Task: estimate the rev-vdW-DF2 result for Ru2CuAl6 [C2/m] (C2/m order) (remark: doubtful: it includes the strain energy of another functional's geometry).
Answer: formation energy from the elements -0.29 eV atom⁻¹

Task: estimate the r2SCAN result for CdMnO3 [I4/mcm] (remark: not the ground state).
Answer: formation energy from the elements -1.67 eV atom⁻¹